Calculations on Cs2Te4O9 in I-42d, no. 122 with r2SCAN meta-GGA yield a ⟨q_Bader⟩(Cs) of 0.90 e, a ⟨q_Bader⟩(Te) of 2.35 e and a ⟨q_Bader⟩(O) of -1.24 e. Calculations on Ag6SnTe4 in Fmm2, no. 42 with r²SCAN+rVV10 yield a ⟨q_Bader⟩(Ag) of 0.16 e, a ⟨q_Bader⟩(Sn) of 0.69 e and a ⟨q_Bader⟩(Te) of -0.41 e. With r2SCAN meta-GGA, we obtain for Sc2C in P-3m1 a ⟨q_Bader⟩(Sc) of 1.17 e and a ⟨q_Bader⟩(C) of -2.35 e. Calculations on BiMgO3 in R3, no. 146 with r2SCAN meta-GGA yield a ⟨q_Bader⟩(Bi) of 2.23 e, a ⟨q_Bader⟩(Mg) of 1.76 e and a ⟨q_Bader⟩(O) of -1.33 e. With r2SCAN meta-GGA, we obtain for CuMg14AlO16 in P4/mmm, no. 123 a ⟨q_Bader⟩(Cu) of 0.63 e, a ⟨q_Bader⟩(Mg) of 1.74 e, a ⟨q_Bader⟩(Al) of 2.57 e and a ⟨q_Bader⟩(O) of -1.73 e. Calculations on MgZrGe in Pnma, no. 62 with r2SCAN meta-GGA yield a ⟨q_Bader⟩(Mg) of 1.54 e, a ⟨q_Bader⟩(Zr) of 1.08 e and a ⟨q_Bader⟩(Ge) of -2.62 e. With r2SCAN meta-GGA, we obtain for Nb2V4Co3N3 in C2/c, no. 15 a ⟨q_Bader⟩(Nb) of 1.20 e, a ⟨q_Bader⟩(V) of 1.22 e, a ⟨q_Bader⟩(Co) of -0.75 e and a ⟨q_Bader⟩(N) of -1.68 e. With r²SCAN+rVV10, we obtain for Ba4Ir2CuZn in P-6m2, no. 187 a ⟨q_Bader⟩(Ba) of 0.84 e, a ⟨q_Bader⟩(Ir) of -1.49 e, a ⟨q_Bader⟩(Cu) of -0.29 e and a ⟨q_Bader⟩(Zn) of -0.08 e. Calculations on Ba2Au3Ga5 in Ibam, no. 72 with r2SCAN meta-GGA yield a ⟨q_Bader⟩(Ba) of 1.29 e, a ⟨q_Bader⟩(Au) of -1.03 e and a ⟨q_Bader⟩(Ga) of 0.10 e. Calculations on CoNi4Pd3 in I4/mmm, no. 139 with r2SCAN meta-GGA yield a ⟨q_Bader⟩(Co) of 0.34 e, a ⟨q_Bader⟩(Ni) of 0.16 e and a ⟨q_Bader⟩(Pd) of -0.33 e. With r2SCAN meta-GGA, we obtain for SrAgIn6 in P4/mmm, no. 123 a ⟨q_Bader⟩(Sr) of 1.41 e, a ⟨q_Bader⟩(Ag) of -0.55 e and a ⟨q_Bader⟩(In) of -0.14 e. Calculations on K7SrGd2B15O30 in R32, no. 155 with r2SCAN meta-GGA yield a ⟨q_Bader⟩(K) of 0.89 e, a ⟨q_Bader⟩(Sr) of 1.68 e, a ⟨q_Bader⟩(Gd) of 2.26 e, a ⟨q_Bader⟩(B) of 2.41 e and a ⟨q_Bader⟩(O) of -1.62 e. Calculations on InTaO4 in Pnc2, no. 30 with r2SCAN meta-GGA yield a ⟨q_Bader⟩(In) of 2.04 e, a ⟨q_Bader⟩(Ta) of 3.03 e and a ⟨q_Bader⟩(O) of -1.27 e. Calculations on Ra2TaMoO6 in Fm-3m, no. 225 with r²SCAN+U yield a ⟨q_Bader⟩(Ra) of 1.62 e, a ⟨q_Bader⟩(Ta) of 2.94 e, a ⟨q_Bader⟩(Mo) of 1.98 e and a ⟨q_Bader⟩(O) of -1.36 e. With r2SCAN meta-GGA, we obtain for Yb6Cl13 in C2/c, no. 15 a ⟨q_Bader⟩(Yb) of 1.71 e and a ⟨q_Bader⟩(Cl) of -0.79 e. With r2SCAN meta-GGA, we obtain for NbSe4 in P4/mcc, no. 124 a ⟨q_Bader⟩(Nb) of 1.58 e and a ⟨q_Bader⟩(Se) of -0.39 e.